Simulation summary

Formula	Space group	System	Functional	Remark	Result
La$_{4}$Pd$_{3}$Cu	Pmm2	-	DFT-LDA	-	magnetic moment 0.00 μ_B/atom
V2OsC	P63/mmc	-	r2SCAN meta-GGA	-	magnetic moment 0.00 μ_B/atom
defect chalcopyrite CdAl2Te4	I-4	(100) surface	r2SCAN+rVV10	-	ionization potential (IP) 5.61 eV
Sr$_{3}$Rh$_{2}$Sn$_{2}$	Pbcm	-	r2SCAN meta-GGA	-	atomic volume 27.1 Å³/atom
(100)-oriented RbB$_{3}$O$_{5}$ surface	P2$_{1}$2$_{1}$2$_{1}$	-	r2SCAN meta-GGA	-	surface energy 0.27 J/m²
Sc$_{5}$Sn	Cmcm	-	r2SCAN meta-GGA	-	ρ 4.04 g/cm^3; energy relative to the most stable decomposition products 31 meV atom⁻¹; crystal binding energy relative to isolated atoms 4.21 eV/atom; density of states at the Fermi level 0.99 per eV per atom
Y$_{6}$CoBi$_{2}$	Imm2	-	r2SCAN meta-GGA	-	ρ 6.61 g/cm^3; energy relative to the most stable decomposition products 14 meV atom⁻¹; crystal binding energy relative to isolated atoms 4.33 eV/atom; density of states at the Fermi level 0.45 per eV per atom
ScIr$_{3}$B$_{2}$	P6/mmm	-	r2SCAN meta-GGA	-	shear modulus G 151 GPa; Young's modulus of elasticity 383 GPa
(0001)-oriented CaSn$_{3}$Te$_{4}$ surface	R$\bar{3}$m	-	r2SCAN+rVV10	-	surface energy 0.40 J/m²
Sm$_{3}$Co$_{2}$Ge$_{3}$	Cmcm	-	GGA-PBEsol	-	atomic volume 19.3 Å³/atom
Ho3NiSi2	Pnma	elements: metals	r2SCAN meta-GGA	-	minimum site-exchange energy of two unlike atoms 1.29 eV
SrO2	C2/c	-	r2SCAN meta-GGA	-	calculated energy gap 3.54 eV
Ba5Nb4O15	P-3m1	(0001) surface	band alignment in G0W0 (on r2SCAN's bands)	-	ionisation potential of the most stable crystal face from one-shot GW 6.20 eV; one-shot GW electron affinity at the most stable facet 1.69 eV
Sr3W2O9	C2/c	-	r2SCANh	-	calculated smallest valence-to-conduction band separation at the same k-point 4.17 eV; ρ 7.15 g/cm^3; energy relative to the most stable decomposition products 20 meV atom⁻¹
Ca2AlTiO5	#46	-	r2SCAN meta-GGA	-	atomic volume 12.2 Å³/atom
SbAsSe3	P21/c	-	HSE06 hybrid DFT	-	calculated smallest valence-to-conduction band separation at the same k-point 1.98 eV
delafossite AgScO2	R-3m	-	G0W0@r2SCAN (with r2SCAN's spin-orbit coupling added)	-	calculated minimum direct band gap (G0W0+SOC) 4.32 eV; calculated energy difference between the lowest direct and fundamental quasiparticle gaps (G₀W₀ including spin–orbit coupling) 0.63 eV
NaLi$_{15}$Ta$_{16}$O$_{48}$	P$\bar{1}$	-	r2SCANh	-	heat of formation -2.85 eV/atom
CuPtAsSe$_{2}$	Cmc2$_{1}$	-	r2SCAN meta-GGA	-	shear modulus G 43 GPa; Young's modulus of elasticity 113 GPa
Bi$_{8}$CuSi$_{7}$O$_{28}$	P1	-	r2SCAN meta-GGA	the magnetic order is undecided	largest local moment 0.94 Bohr magnetons; μ$_{0M}$ 0.06 T; lowest energy among non-FM spin configurations, referenced to FM 0.0 meV per magnetic atom
Zn$_{2}$Sn$_{2}$Sb$_{3}$P	C2	-	QSGW with the vertex	-	E$_{g}$ (QSGW with vertex corrections) 0.59 eV; minimum direct band gap from QSGW with vertex corrections 0.59 eV
BTe	P6$_{3}$/mmc	-	optB86b-vdW	-	ρ 5.53 g/cm^3; energy relative to the most stable decomposition products 206 meV atom⁻¹
Ca$_{2}$Ni$_{3}$Si$_{2}$	Pmma	-	r2SCAN meta-GGA	-	heat of formation -0.56 eV/atom
Cs2Mg3SnP4	Cm	-	r2SCAN+rVV10	-	ρ 3.50 g/cm^3; energy relative to the most stable decomposition products 15 meV atom⁻¹; crystal binding energy relative to isolated atoms 3.13 eV/atom